DFT results

According to r²SCAN+rVV10//rev-vdW-DF2, atomic H adsorbed on Ru(10-15) precovered with 1.8 (EtCp) per nm² (1.69 nm² cell) (remark: the same calculation in rev-vdW-DF2 missed its lab check on clean surfaces; the clean surface's cell may differ in width) has a ΔE_ads relative to the clean surface (positive = weaker adsorption) of -0.07 eV.